Computed values

gaseous thd, name: the neutral radical of the 2,2,6,6-tetramethyl-3,5-heptanedionato ligand by G0W0@ωB97X-D3(BJ)//ωB97X-D3(BJ) (remark: not checked against measurements) → negative of the energy of occupied level 25 relative to vacuum, counted from the highest, degenerate levels grouped 20.9 eV, negative of the energy of occupied level 26 relative to vacuum, counted from the highest, degenerate levels grouped 22.4 eV, negative of the energy of occupied level 27 relative to vacuum, counted from the highest, degenerate levels grouped 22.8 eV, negative of the energy of occupied level 28 relative to vacuum, counted from the highest, degenerate levels grouped 23.8 eV, negative of the energy of occupied level 29 relative to vacuum, counted from the highest, degenerate levels grouped 24.4 eV, negative of the energy of occupied level 30 relative to vacuum, counted from the highest, degenerate levels grouped 26.0 eV
gaseous MnCp(C2Me2)(CO), name: (2-butyne)(carbonyl)(cyclopentadienyl)manganese by G0W0@ωB97X-D3(BJ)//ωB97X-D3(BJ) (remark: not checked against measurements; a ground state's spin is unsure) → negative of the energy of occupied level 25 relative to vacuum, counted from the highest, degenerate levels grouped 17.9 eV, negative of the energy of occupied level 26 relative to vacuum, counted from the highest, degenerate levels grouped 17.9 eV, negative of the energy of occupied level 27 relative to vacuum, counted from the highest, degenerate levels grouped 18.0 eV, negative of the energy of occupied level 28 relative to vacuum, counted from the highest, degenerate levels grouped 21.7 eV, negative of the energy of occupied level 29 relative to vacuum, counted from the highest, degenerate levels grouped 22.5 eV, negative of the energy of occupied level 30 relative to vacuum, counted from the highest, degenerate levels grouped 23.5 eV
gaseous Ir(C5Me5)(CO), name: carbonyl(pentamethylcyclopentadienyl)iridium by G0W0@ωB97X-D3(BJ)//ωB97X-D3(BJ) (remark: not checked against measurements; a ground state's spin is unsure) → negative of the energy of occupied level 25 relative to vacuum, counted from the highest, degenerate levels grouped 17.8 eV, negative of the energy of occupied level 26 relative to vacuum, counted from the highest, degenerate levels grouped 18.1 eV, negative of the energy of occupied level 27 relative to vacuum, counted from the highest, degenerate levels grouped 20.4 eV, negative of the energy of occupied level 28 relative to vacuum, counted from the highest, degenerate levels grouped 23.0 eV, negative of the energy of occupied level 29 relative to vacuum, counted from the highest, degenerate levels grouped 23.2 eV, negative of the energy of occupied level 30 relative to vacuum, counted from the highest, degenerate levels grouped 24.6 eV